Task: estimate the PBEsol ΔSCF on r2SCAN+rVV10 geometries result for a Si atom (in a molecule with no bond to the surface; bonded to H and 3 N) of intact adsorbed SiH(NMe2)3 on α-cristobalite SiO2(101) slab with single (Q3) silanols at a coverage of 4.9 nm⁻² (coverage 0.61 per nm²) (remark: its lab check passed, but had no case like this).
Answer: Si 2p3/2 binding energy (referenced to the vacuum level of the adsorbate-free surface, calibrated to one measured line) 106.13 eV and Si 2p3/2 BE shift from the substrate signal -2.28 eV

Task: estimate the r2SCAN ΔSCF on r2SCAN+rVV10 geometries result for a surface Si atom (bonded to H and 2 Si, and to Cl of the adsorbate; 0.1 Å above the adsorbate-free surface's top heavy atom) beside reacted PCl3 (split into Cl2P (on Si) and Cl (on Si)) on Si(100)-(2×1), with one H on each dimer atom (coverage 0.85 per nm²) (remark: its lab check passed, but had no case like this; other products may be lower).
Answer: Si 2p3/2 binding energy (referenced to the vacuum level of the adsorbate-free surface, calibrated to one measured line) 105.05 eV, Si 2p3/2 BE shift from the substrate signal 1.20 eV, Si 2p3/2 CLS in the initial-state approximation, relative to the substrate peak 0.72 eV and final-state (screening) contribution to the Si 2p3/2 binding energy shift from the substrate line 0.48 eV